compound & space group & system & method & result & experiment \\
\hline
Fe$_5$Co$_2$Ni$_3$ & P2/m & - & EAM (force field) & bulk modulus B 140 GPa & - \\
PbZnSSe & P3m1 & - & PBE+D3(BJ) & length of lattice vector a 3.921 Å; unit cell dimension c 15.17 Å & - \\
wurtzite ZnSe & P63mc & - & DFT-LDA & theoretical E$_g$ (direct) 1.189 eV & band gap = 2.83 eV (wurtzite) \\
Mg2PCl & P3m1 & neutral Cl vacancy, 36-atom cell & GGA-PBE & theoretical largest spacing between adjacent energy levels near the Fermi level 0.564 eV; theoretical HOMO-LUMO gap 0.268 eV & - \\